Simulation summary

Within GGA-PBEsol, a sheet of ScSbSeTe2 (-1.2% biaxial strain in its plane) (remark: doubtful) is found to have an ionization energy of 5.6 eV.

An atomically thin sheet of Sn3PbO4 (+1.6% uniaxial strain in its plane, at right angles to a shortest lattice vector) was studied in GGA-PBEsol (remark: doubtful), where its ionization energy equals 5.4 eV.

Within TPSS, a sheet of ZrNBr (-1% biaxial strain in its plane) is found to have an ionization energy of 6.2 eV.

Within GGA-PBE, a sheet of SnGeSe4 is found to have an ionization energy of 5.8 eV.

Within HSE06, an atomically thin sheet of CaMg2I6 is found to have an ionization energy of 7.0 eV.

A sheet of GeSb2SeTe3 (+3.6% uniaxial strain in its plane, at right angles to a shortest lattice vector) was studied in LDA (remark: doubtful), where its ionization energy equals 5.8 eV.

Within r²SCAN, a sheet of SnS2 (on the lattice of PtS2) is found to have an ionization energy of 6.8 eV.

Within GGA-PBEsol, an atomically thin sheet of Pb3GeSSe2Te (-0.75% uniaxial strain along a shortest lattice vector) (remark: doubtful) is found to have an ionization energy of 4.7 eV.

An atomically thin sheet of WSSe (-1% biaxial strain in its plane) was studied in HSE06 (remark: doubtful), where its ionization energy equals 6.1 eV.

An atomically thin sheet of cadmium chloride was studied in LDA, where its ionization energy equals 8.1 eV.

An atomically thin sheet of germanium monosulfide was studied in HSE06@PBE, where its ionization energy equals 4.8 eV.

An atomically thin sheet of Ge2SSe (+0.5% biaxial strain in its plane) was studied in rev-vdW-DF2, where its ionization energy equals 4.8 eV.